DFT results

Task: estimate the r2SCAN meta-GGA result for rhombohedral Zr₂WMn₃ (space group R-3m, No. 166).
Answer: lightness in the CIE L*a*b* color space 80, CIELAB a* 1, b* -1 and CIELAB chroma 1